compound; space group; method; result
Mn9Fe4Si3; P-43m; r2SCAN meta-GGA; formation energy -0.1 eV per atom
SmBi2; Cmcm; the free ion's multiplets; free f ion's effective moment at 300 K 1.6 μB
SmTiO3; Pnma; r2SCAN fit to orders; "magnon bandwidth by the fit to orders 154 meV; Curie-Weiss temperature by the fit to orders 156 K; spin-wave stiffness by the fit to orders 205 meV Å²"
inverse spinel magnesium thioindate; Imma; r2SCAN meta-GGA; electronic permittivity by r2SCAN 6.22